Simulation summary

Q: What does mBEEF give for La4YSe5 [No. 139]?
A: The density of states within about 0.4 eV of the Fermi level is 0.605 states/eV per atom.

Task: estimate the r2SCAN result for Hf6CrSnPb [No. 174].
Answer: density of states within about 0.4 eV of the Fermi level 0.779 states/eV per atom and energy of mixing from Hf6CrSn2 and Hf6CrPb2 in the P-62m structure -0.486 meV/atom

Task: estimate the r2SCAN result for Ag(Au) in TiAu2Al [No. 225] (substituted fraction x = 1/16).
Answer: density of states within about 0.4 eV of the Fermi level 0.534 states/eV per atom

Q: What does optB88-vdW give for Pb(Mg) in Mg2WRh3 [No. 123] (substituted fraction x = 1/8)?
A: The density of states within about 0.4 eV of the Fermi level is 0.590 states/eV per atom.

Task: estimate the SCAN+rVV10 result for La3Pt2In3 [No. 189].
Answer: density of states within about 0.4 eV of the Fermi level 0.586 states/eV per atom

Task: estimate the HSE06 result for Au2CuIn2Sn [No. 115].
Answer: density of states within about 0.4 eV of the Fermi level 0.314 states/eV per atom

Q: What does r2SCAN give for Cd substituting for Ga in BaMgGa [P4/nmm] (1 in 8)?
A: The density of states within about 0.4 eV of the Fermi level is 0.670 states/eV per atom.

Q: What does r²SCAN+SOC give for a neutral Al vacancy in HfPd6Al [P4/mmm] (32-atom cell)?
A: The density of states within about 0.4 eV of the Fermi level is 0.605 states/eV per atom.

Q: What does LDA give for Pb(Al) (site 1 of 2) in Ni4ZnAl3 [No. 123] (substituted fraction x = 1/12)?
A: The density of states within about 0.4 eV of the Fermi level is 0.450 states/eV per atom.

Task: estimate the r²SCAN+SOC result for Sb(Bi) in Bi2Pd [No. 225] (substituted fraction x = 1/16).
Answer: density of states within about 0.4 eV of the Fermi level 0.388 states/eV per atom

Q: What does r²SCAN+rVV10 give for Zr2Ge [No. 157]?
A: The density of states within about 0.4 eV of the Fermi level is 0.668 states/eV per atom.

Q: What does PBEsol give for a vanadium-on-Cr substitution in Ti2CrIr2CoGa2 [No. 115] (substituted fraction x = 1/4) (remark: doubtful)?
A: The density of states within about 0.4 eV of the Fermi level is 0.476 states/eV per atom, the spin polarisation near the Fermi level is 48.12 %, the net spin moment of the cell is 1.192 μB and the largest spin moment on one atom is 2.156 μB.

Task: estimate the HSE03 result for Co(Ir) in LaCuIrGe2 [No. 119] (substituted fraction x = 1/5).
Answer: density of states within about 0.4 eV of the Fermi level 0.457 states/eV per atom, spin polarisation near the Fermi level -0.13 %, net spin moment of the cell 2.011 μB and largest spin moment on one atom 1.977 μB

Task: estimate the HSE06 result for Pt(Pd) (next to 8 Pd and 4 Sn) in Pd2AgSn [No. 123] (substituted fraction x = 1/16).
Answer: density of states within about 0.4 eV of the Fermi level 0.401 states/eV per atom

Task: estimate the PBEsol result for Hf substituting for Zr (4-fold site) in Zr4GaC2 [Cmcm] (1 in 24).
Answer: density of states within about 0.4 eV of the Fermi level 0.514 states/eV per atom

Task: estimate the r2SCAN result for v(Nb) (q = 0) in NbWO4 [No. 109] (supercell of 36 atoms).
Answer: density of states within about 0.4 eV of the Fermi level 0.306 states/eV per atom

Task: estimate the r2SCAN result for Hf3ZrN4 [No. 160].
Answer: density of states within about 0.4 eV of the Fermi level 0.315 states/eV per atom

Task: estimate the v2-sregTM result for Cr5Al8 [R3m] (remark: doubtful).
Answer: density of states within about 0.4 eV of the Fermi level 0.653 states/eV per atom, spin polarisation near the Fermi level -12.67 % and largest spin moment on one atom 2.481 μB

Task: estimate the LDA result for Ni(Cu) (q = 0) (next to 8 Cu and 2 Ni) in LaNiCu11 [No. 2] (supercell of 26 atoms).
Answer: density of states within about 0.4 eV of the Fermi level 0.426 states/eV per atom

Q: What does LAK give for v(Pt) (q = 0) in MgPt2Al [No. 139] (supercell of 32 atoms)?
A: The density of states within about 0.4 eV of the Fermi level is 0.280 states/eV per atom.

Q: What does PBEsol give for Ge(In) (11-fold site) in Au7In6Sn2 [No. 146] (substituted fraction x = 1/12)?
A: The density of states within about 0.4 eV of the Fermi level is 0.373 states/eV per atom.

Q: What does r²SCAN+D3(BJ) give for a neutral S vacancy (site 4 of 6) in Hf3Zr2S6Te4 [P1] (30-atom cell)?
A: The density of states within about 0.4 eV of the Fermi level is 0.376 states/eV per atom.

Q: What does HSE06 give for Ti(In) in beta-W-type Nb3In (substituted fraction x = 1/8)?
A: The density of states within about 0.4 eV of the Fermi level is 0.925 states/eV per atom.

Task: estimate the r2SCAN result for Va(Nb) (q = 0) (site 1 of 3) in Nb3WV2C6 [No. 6] (supercell of 24 atoms).
Answer: density of states within about 0.4 eV of the Fermi level 0.390 states/eV per atom

Q: What does v2-sregTM give for K substituting for La (14-fold site) in La4YCu5 [P4/mmm] (12.5% K)?
A: The density of states within about 0.4 eV of the Fermi level is 0.965 states/eV per atom.

Q: What does PBEsol give for Ag(Rh) in Mg3Rh2PdIn3 [No. 189] (substituted fraction x = 1/6)?
A: The density of states within about 0.4 eV of the Fermi level is 0.432 states/eV per atom.

Q: What does PBEsol give for Ga(Sn) (next to 4 Ag, 2 Cu and 8 Ni) in Ni8AgCu3Sn4 [No. 123] (substituted fraction x = 1/8)?
A: The density of states within about 0.4 eV of the Fermi level is 0.570 states/eV per atom.

Task: estimate the PBEsol result for Co(Cu) in fcc Cu (doped with 6.25% cobalt).
Answer: density of states within about 0.4 eV of the Fermi level 0.479 states/eV per atom, spin polarisation near the Fermi level -32.35 %, net spin moment of the cell 0.917 μB and largest spin moment on one atom 1.020 μB

Q: What does HSE06 give for La2RuN3 [No. 71]?
A: The density of states within about 0.4 eV of the Fermi level is 0.466 states/eV per atom.

Q: What does r²SCAN+SOC give for v(Hf) (q = 0) in HfPt6Ag [No. 123] (supercell of 32 atoms)?
A: The density of states within about 0.4 eV of the Fermi level is 0.839 states/eV per atom.

Q: What does r²SCAN+rVV10 give for shandite-type Pd3Pb2Se2?
A: The density of states within about 0.4 eV of the Fermi level is 0.357 states/eV per atom.

Q: What does HISS give for Sn(V) in A15 V3Pd [No. 223] (substituted fraction x = 1/24) (remark: doubtful: the cells may differ in a second way, such as a distortion that only some of them made, so their differences needn't come from the stated change)?
A: The density of states within about 0.4 eV of the Fermi level is 0.540 states/eV per atom.